First-principles data

LDA run on La2Se3 in P21/m finished: calculated largest Eg near the Fermi energy = 0.692 eV, calculated E_LUMO − E_HOMO = 0.692 eV [experiment: La2Se3 (I-43d): band gap = 2.3 eV]
HSE12s run on Ba5Bi2O2 in C2/m finished: calculated largest Eg near the Fermi energy = 1.359 eV, calculated E_LUMO − E_HOMO = 1.359 eV
HSE06 run on In3Al3As4Sb2 in Cm, tin-on-indium substitution (Sn_In) (next to 2 As and 2 Sb), 1 in 9 finished: calculated largest Eg near the Fermi energy = 0.660 eV, calculated E_LUMO − E_HOMO = 0.000 eV
HSE06 run on Mg3ZnSe4 in P-43m, Te substituting for Se, 12.5% Te finished: calculated largest Eg near the Fermi energy = 2.759 eV, calculated E_LUMO − E_HOMO = 2.759 eV
LMBJ run on ordered Cd0.75Zn0.25S in P3m1, tellurium-on-sulfur substitution (Te_S) (site 5 of 8), 1 in 24 finished: calculated largest Eg near the Fermi energy = 2.611 eV, calculated E_LUMO − E_HOMO = 2.611 eV
PBEsol run on CoB2O4 in C2/c, gallium-on-cobalt substitution (Ga_Co), 12.5% Ga (remark: not the ground state) finished: calculated largest Eg near the Fermi energy = 0.348 eV, calculated E_LUMO − E_HOMO = 0.000 eV
GW (G0W0@r2SCAN) run on Ga2Ge2O7 in P21/c finished: calculated largest Eg near the Fermi energy = 5.173 eV, calculated E_LUMO − E_HOMO = 5.173 eV
GW (G0W0@PBE) run on ordered Mg0.125Cd0.375Zn0.5O in Pm, sulfur-on-oxygen substitution (S_O) (site 8 of 8), 1 in 16 finished: calculated largest Eg near the Fermi energy = 1.353 eV, calculated E_LUMO − E_HOMO = 1.353 eV
DD-r2SCANH run on ordered Hf0.5Zr0.5O2 in I41md, neutral oxygen vacancy defect (Vac_O) (site 1 of 5), 24-atom cell finished: calculated largest Eg near the Fermi energy = 3.531 eV, calculated E_LUMO − E_HOMO = 2.662 eV
LDA run on K2Na2SSe in P4mm, neutral H interstitial, 24-atom cell (remark: doubtful) finished: calculated largest Eg near the Fermi energy = 0.865 eV
HISS run on HfSnS3Se in P-1, As substituting for S (site 1 of 3), 1 in 12 finished: calculated largest Eg near the Fermi energy = 0.711 eV, calculated E_LUMO − E_HOMO = 0.000 eV, total spin magnetic moment of the cell = 1 μB, largest atomic spin magnetic moment = 0.416 μB
r²SCAN run on BeZnI4 in I222, In substituting for Zn, 1 in 8 finished: calculated largest Eg near the Fermi energy = 1.684 eV, calculated E_LUMO − E_HOMO = 0.529 eV